DFT results

r²SCAN gives Cd on C's site in Ti2CN (I41/amd) (an ordered alloy) a Bader charge of Cd of -0.42 e, a magnetic moment of Cd of 0 μB, a relaxation volume of 16.1 Å³, a shortest Cd-Ti distance of 2.41 Å, a shortest Cd-C distance of 3.02 Å and a shortest Cd-N distance of 3.04 Å.

r²SCAN gives Cd migration by the vacancy mechanism in MoN (Pnma) (on Mo's site, paired with a vacancy of Mo, axes b < c < a) (remark: a structure wasn't relaxed in its final electronic state) a Bader charge of Cd (in the lowest state) of 1.10 e, a magnetic moment of Cd (in the lowest state) of 0 μB, a relaxation volume (in the lowest state) of 0.7 Å³, a shortest Cd-N distance (in the lowest state) of 2.17 Å and a shortest Cd-Mo distance (in the lowest state) of 2.78 Å.

r²SCAN gives B-site Cd in hexagonal TiB2 (P6/mmm, No. 191) a Bader charge of Cd of -0.74 e, a magnetic moment of Cd of 0 μB, a relaxation volume of 18.3 Å³, a shortest Cd-B distance of 2.02 Å and a shortest Cd-Ti distance of 2.51 Å.

r²SCAN gives Cd interstitial migration in hexagonal WC (P-6m2, No. 187) a Bader charge of Cd (in the lowest state) of -0.18 e, a magnetic moment of Cd (in the lowest state) of 0 μB, a relaxation volume (in the lowest state) of 21.0 Å³, a shortest Cd-C distance (in the lowest state) of 2.04 Å and a shortest Cd-W distance (in the lowest state) of 2.34 Å.

r2SCAN+rVV10 gives one cadmium atom on an unsupported 1H-phase MoTe2 monolayer with one tellurium vacancy on the upper side (landing site when arriving from above) a Bader charge of Cd of 0.25 e, a Hirshfeld moment of Cd of 0.13 μB, a net spin moment of 2 μB and a shortest Cd-Mo distance of 2.82 Å.